Calculated properties

Si (silicon) (space group Fd$\bar{3}$m), Zr_i at the interstitial-type Frank partial, Burgers vector 1/3⟨111⟩, line along ⟨110⟩, fault plane (111), core structure: 5/7 ring, with every atom fourfold, one defect per 15.4 Å of line
functional: HSE06 on r²SCAN geometries
remark: not checked against measurements
most stable charge state at the dislocation core with the Fermi level at mid-gap: 0.00 e
stable q (bulk site, E$_F$ − E$_V$ = E$_g$/2): 1 e
ε(+1/0) − E$_{VBM}$,bulk at the core: 0.50 eV
ε(+3/+2) − E$_{VBM}$ in the bulk: 0.01 eV
ε(+2/+1) − E$_{VBM}$ in the bulk: 0.16 eV
ε(+1/0) − E$_{VBM}$ in the bulk: 0.95 eV

AlP (space group F-43m) doped with Zn to 1.5×10²¹ cm⁻³ (6.25% substitution of Al), periodic dopants in charge state q = 0, undoped lattice parameters from r2SCAN, w/o SOC
functional: r2SCAN
remark: not checked against measurements
v$_{doped}$/v$_{undoped}$ (band velocity at the Fermi surface, supercell folding corrected): 1
Bloch character of the unfolded band at the Fermi energy: 72 %
contribution of zinc orbitals to the band on the Fermi surface (FS): 6.8 %
fraction of the band on the replaced host atom prior to doping, at the Fermi surface: 1.1 %

zinc blende ZnS (space group F$\bar{4}$3m), palladium atom occupying a zinc lattice site (Pd$_{Zn}$), growth conditions chosen to minimise the dopant's formation energy, chemical potentials of -0.14 eV (Pd) and -1.17 eV (Zn) referenced to the elements
functional: r²SCAN with HSE06 band edges
remark: the defect may not keep this charge in a larger cell; not checked against measurements
defect formation energy at the valence band maximum (q = +2): 1.44 eV

GaAl3P4 (space group P-43m), Ag on Ga's site, an ordered alloy
functional: HSE06
remark: less sure for a partly filled d or f shell
transition level ε(+/0) measured from the VBM: 0.15 eV
transition level ε(+/0) measured down from the CBM: 2.15 eV
transition level ε(0/-) measured from the VBM: 0.70 eV
transition level ε(0/-) measured down from the CBM: 1.60 eV
transition level ε(-/2-) measured from the VBM: 1.21 eV
transition level ε(-/2-) measured down from the CBM: 1.09 eV

orthorhombic Hf0.5Zr0.5O2 between W(001) electrodes with 6.0 more O per nm², W atom (bonded to 2 O at 2.08 to 2.09 Å and 7 W at 2.66 to 3.47 Å; 2.8 Å from the defect's centre; in the electrode's outer plane that the polarization points towards) at F on O's site (2.4 Å into the orthorhombic Hf0.5Zr0.5O2 from the electrode's outer plane that the polarization points towards) in a stack
functional: r2SCAN
remark: one small model of the interface; the stack has a lower, rebuilt form
W Bader charge (ground state): 0.78 e

β-Si$_3$N$_4$(0001) with 6.0 NH$_2$ and 6.0 NH per nm² after 4.0 NH$_2$ per nm² were exchanged for Cl, one impact of a neutral 25 eV Ar atom, normally incident, aim offset 0.1 Å from the highest Si atom, line passing H (0.8 Å above the top) at 0.53 Å and N (at the top) at 0.93 Å, slab 0 K, depth origin at the host's highest atom, increasing downward, negative above
functional: r²SCAN molecular dynamics
remark: one trajectory, not a mean
projectile nearest-neighbour distance after 35 fs: 2.17 Å
projectile nearest-neighbour distance after 46.2 fs: 1.91 Å
projectile nearest-neighbour distance after 92.8 fs: 1.86 Å
projectile nearest-neighbour distance after 107.6 fs: 2.58 Å
projectile nearest-neighbour distance after 120.8 fs: 2.79 Å
projectile nearest-neighbour distance after 146.6 fs: 3.82 Å

non-crystalline Ga-Zn oxide of metal composition Ga:Zn = 1:5, O atom (bonded to 1 Ga and 3 Zn; 3.80 Å from the defect) at interstitial H (charge -1; as a hydroxyl; nearest metals Zn at 2.4 Å, Zn at 2.5 Å, Zn at 2.6 Å, Zn at 2.6 Å and Zn at 2.8 Å)
functional: r2SCAN
remark: not checked against measurements; a learned potential made the glass; it may ionize in a larger cell; metals trap two of the electrons, and in HSE06 such forms are almost never as stable as charge +1; includes a lasting rearrangement of the glass; without the cell's charged background, about 0.2 eV higher per unit of positive charge; with the core hole its sign may differ
ΔE$_B$(O 1s, initial state) with respect to the pristine-film O average: -0.05 eV
initial-state contribution to the O 1s binding energy shift, referenced to the same atom with no defect present: -0.39 eV

initially bare MgO(100), then modified (O replaced by 2 Cl: 5.7 per nm²), recoil ejection of Mg from the surface, kick along the outward normal to the Mg atom, which has 6 Mg-Cl bonds to the surface and lies 1.42 Å below the highest atom, 1.41 nm² cell at 0 K
functional: r²SCAN molecular dynamics
remark: not checked against measurements; it probably has to squeeze past another atom; from the kinematics of one elastic head-on hit from behind, so not a sputtering threshold
minimum He ion energy needed to transfer the threshold recoil energy: 23.1 eV
minimum Ne ion energy needed to transfer the threshold recoil energy: 11.3 eV
minimum Ar ion energy needed to transfer the threshold recoil energy: 11.9 eV
minimum Kr ion energy needed to transfer the threshold recoil energy: 16.1 eV
minimum Xe ion energy needed to transfer the threshold recoil energy: 21.3 eV
threshold electron energy for knock-on ejection: 112 keV